Simulation summary

PBEsol ΔSCF on r2SCAN+rVV10 geometries run on (-111)-oriented monoclinic HfO2 after surface hydroxylation (2.3 × 10¹⁴ terminal and 2.3 × 10¹⁴ bridging OH groups/cm²), surface Hf atom (bonded to 7 O; 1.6 Å below the adsorbate-free surface's top heavy atom) beside intact adsorbed NMe3, coverage 0.76 per nm² (remark: its lab check passed, but had no case like this; less sure for a transition metal in a compound) finished: Hf 4f7/2 CLS relative to the substrate component = 0.29 eV